Calculated properties

We ran PW91 on NiAs-type CrSb (spin-polarized, FM) and found that its electronic density of states near the Fermi level (within about 0.2 eV) is 0.516 states/eV per atom, its mean Fermi velocity ⟨v$_F$⟩ is 4.863 10⁵ m/s, its spin polarization near the Fermi level is 29.92 % and its largest single-site spin moment (m$_{max}$) is 3.160 μ_B. In the lab, CrSb (hexagonal, P63/mmc) shows an ordered moment of 2.7 μB (for Cr, neutron diffraction).
We ran LDA on CoHfF$_6$ [Fm-3m] (remark: doubtful: the run may have ended in a false, metastable or unconverged electronic or spin state) and found that its electronic density of states near the Fermi level (within about 0.2 eV) is 0.908 states/eV per atom.
We ran r²SCAN+D3(BJ) on In3AlP3As [Pmmm] and found that its electronic density of states near the Fermi level (within about 0.2 eV) is 0.498 states/eV per atom.
When HfTiFe$_2$H$_2$ [Amm2] (-0.8% equibiaxial strain in (001)) is calculated with PBE, the electronic density of states near the Fermi level (within about 0.2 eV) is 0.752 states/eV per atom, the spin polarization near the Fermi level is -14.36 %, the E$_{strain}$ is 1.326 meV per atom and the average in-plane stress (tensile positive) is -2.537 GPa.
When Pt6Ge2Si [P-6] is calculated with PBE, the electronic density of states near the Fermi level (within about 0.2 eV) is 0.200 states/eV per atom.
When NbReS$_2$Se$_2$ [P-6m2] (+2% [1-100] uniaxial strain) is calculated with r²SCAN+D3(BJ), the electronic density of states near the Fermi level (within about 0.2 eV) is 0.659 states/eV per atom, the E$_{strain}$ is 2.288 meV per atom and the uniaxial normal stress (compression negative) is 2.027 GPa.
When MnWF$_6$ [R-3] is calculated with PW91, the electronic density of states near the Fermi level (within about 0.2 eV) is 0.822 states/eV per atom, the spin polarization near the Fermi level is -100 % and the largest single-site spin moment (m$_{max}$) is 4.477 μ_B.
We ran vdW-DF-cx on ReSSe [P-3m1] (using the WSSe cell parameters) and found that its electronic density of states near the Fermi level (within about 0.2 eV) is 0.732 states/eV per atom.
When Au$_4$BN$_2$Cl [P4/mmm] (using the Ag$_4$BN$_2$Cl cell parameters) is calculated with PBEsol, the electronic density of states near the Fermi level (within about 0.2 eV) is 0.191 states/eV per atom.
We ran PBEsol on Hf$_3$Mo$_3$Sn$_2$ [R32] (-2.4% equibiaxial strain in (11-20)) and found that its electronic density of states near the Fermi level (within about 0.2 eV) is 0.877 states/eV per atom, its E$_{strain}$ is 17.11 meV per atom and its average in-plane stress (tensile positive) is -6.694 GPa.
When ZrTaC$_2$ [P4/mmm] is calculated with r²SCAN+rVV10, the electronic density of states near the Fermi level (within about 0.2 eV) is 0.268 states/eV per atom and the mean Fermi velocity ⟨v$_F$⟩ is 8.010 10⁵ m/s.
When Pt$_3$Mg$_3$SnSb [Pmm2] is calculated with PBEsol, the electronic density of states near the Fermi level (within about 0.2 eV) is 0.331 states/eV per atom.